Computed values

When ZrSn2S3Se3 [P3m1] is calculated with HSE06+D3(BJ), the C13 is 14.61 GPa, the C33 is 44.97 GPa, the C44 is 12.89 GPa and the Poisson's ratio from the Hill-averaged bulk and shear moduli is 0.239.
We ran DFT (PBEsol) on CsInTe2 [I-4m2, No. 119] and found that its C13 is 15.43 GPa, its C33 is 32.38 GPa, its C44 is 13.22 GPa, its Poisson's ratio from the Hill-averaged bulk and shear moduli is 0.271, its isotropic aggregate V_P is 2.716 km/s and its speed of sound (shear waves, polycrystal) is 1.523 km/s.
When Rh2ZnGa [P4/mmm] is calculated with DFT (PBEsol), the C13 is 158.1 GPa, the C33 is 303.6 GPa, the C44 is 111.5 GPa, the Poisson's ratio from the Hill-averaged bulk and shear moduli is 0.302, the isotropic aggregate V_P is 5.605 km/s and the speed of sound (shear waves, polycrystal) is 2.986 km/s.
When Pb2TeCl2 [P-3m1, No. 164] is calculated with WC, the C13 is 34.38 GPa, the C33 is 34.04 GPa, the C44 is 25.93 GPa, the Poisson's ratio from the Hill-averaged bulk and shear moduli is 0.344, the isotropic aggregate V_P is 2.825 km/s and the speed of sound (shear waves, polycrystal) is 1.377 km/s.